Computed values

boron nitride (F-43m, #216), (110)-oriented surface, 6.4 Å thick film by HSE03 -> theoretical bandgap 3.36 eV [experiment: bulk BN (cubic, F-43m): band gap 6.0 eV (uncertainty 0.5 eV, X-ray emission spectra)]
Au3CuSn4 (P-3m1), (10-10) surface, 3.7 Å film by PBEsol -> density of states within about 0.2 eV of the Fermi energy 0.476 states/eV per atom
GaAlO3, sheet by HSE06 (remark: doubtful) -> E_vac − E_VBM 9.71 eV
ScGaAl2P4 (P4/mmm, #123), (110)-oriented surface, 5.2 Å thick film by r2SCAN -> mean distance to the closest neighbouring atom 2.450 Å, slab thickness d between the centres of the outermost atoms 2.871 Å, shortest nearest-neighbor distance 2.399 Å
Ga5N2P2As (R3m, #160) by LDA -> atomic volume 16.4 Å³ per atom
FeCoNi (I4mm, #107) by MACE-MPA-0 (machine-learned potential) -> stiffness matrix element C44 106.4 GPa
PbCdSe2 (Pmn21, #31), (100)-oriented surface, 6.1 Å thick film by r2SCAN (remark: doubtful: it includes the strain energy of another functional's geometry) -> surface energy σ 0.59 J/m²
HfPtSi2 (Pmn21), (010) surface, 11.5 Å film by revPBE -> E_vac − EF 3.50 eV
YRe2SiC (Cmcm, #63) by r²SCAN+rVV10 -> density of states within about 0.4 eV of the Fermi energy 0.469 states/eV per atom
Mn2Fe4CoNi (P4mm, #99) by r2SCAN -> atomic volume 12.1 Å³ per atom
PbSi2Ge3 (Imm2, #44), (010)-oriented surface, 6.1 Å thick film by PBEsol -> surface energy σ 0.98 J/m²
Ta3NbN4 (C2) by LDA (remark: doubtful: it includes the strain energy of another functional's geometry) -> mixing enthalpy with respect to I41md NbN and I41md TaN -2.402 meV atom⁻¹